Simulation summary

When Sr-site Ca in strontium titanate (SrTiO₃) (space group Pm) (1-in-6 replacement) is calculated with DFT-PBE, the lattice constant a is 3.923 Å, the lattice constant b is 3.896 Å, the lattice constant c is 4.023 Å, the mean distance from the doped site to its 12 nearest neighbours is 2.796 Å and the change in volume per atom is -0.171 %. When the (110) surface of Mo (space group Im-3m) (8.9 Å film) is calculated with optB86b-vdW, the density of states within about 0.2 eV of the Fermi level is 0.980 states/eV per atom. We ran r²SCAN+rVV10 on a sheet of AgP2SbSe6 (space group C2) (2 layers) and found that its ionization potential is 5.56 eV. We ran DFT-PBEsol on the neutral N self-interstitial in germanium nitride (Ge₃N₄) (space group I-43d) (Ge-rich environment, 28 atoms per supercell) (remark: doubtful: it includes the strain energy of another functional's geometry) and found that its formation energy is 3.71 eV. We ran DFT-PBEsol on a (10-10) slab of zirconium nitride (ZrN) (space group P6₃/mmc) (film 8.2 angstroms in thickness) and found that its surface energy is 2.37 J/m2. When K₉Te₃HF₂ (space group P-3m1) is calculated with DFT-PBE, the hole mass (harmonic mean over directions) is 0.802 m_e. We ran DFT-PBE on the (110) surface of B2 NiAl (space group Pm-3m) (6.1 Å film) (remark: doubtful: it includes the strain energy of another functional's geometry) and found that its surface energy is 1.54 J/m2. We ran DFT (r2SCAN) on the (100) surface of W2MoGe2Si4 (space group Fmm2) (6.9 Å film) and found that its work function is 4.30 eV. We ran DFT-PBEsol on Ni-site Fe in CoNi₃Si₈ (space group Pm-3m) (1-in-12 replacement) and found that its lattice constant a is 5.350 Å, its mean distance from the doped site to its 8 nearest neighbours is 2.292 Å and its change in volume per atom is -0.347 %. We ran PBE+D3(BJ) on a (010) slab of GaAlS₃ (space group Cm) (film 3.6 angstroms in thickness) and found that its electron affinity is 3.96 eV. When Fe substituting for Co in CoPtSi4 (space group R-3m) (1 in 4) is calculated with DFT-PBE, the density of states within about 0.4 eV of the Fermi level is 0.262 states/eV per atom. We ran DFT-PBE on TiGeSi (space group F222) and found that its volume is 15.1 Å³/atom.